DFT results

Compound & Symmetry & System & Theory & Result \\
\hline
pucherite (BiVO$_4$) & - & O$_{\mathrm{i}}$ & r2SCAN with HSE06 band edges & number of unpaired electrons in the +2 charge state 2; number of unpaired electrons in the +1 charge state 1; number of unpaired electrons in the 0 charge state 0.00; number of unpaired electrons in the -2 charge state 0.00 \\
C$_4$H$_6$N$_8$S$_2$ & P2$_1$/c & O$_{\mathrm{N}}$, crystallographic site 4e, x/a = 0.07, y/b = 0.72, z/c = 0.49 & r2SCAN+rVV10 with HSE06 band edges & number of unpaired electrons in the +1 charge state 0.00; number of unpaired electrons in the 0 charge state 1; number of unpaired electrons in the -1 charge state 0.00 \\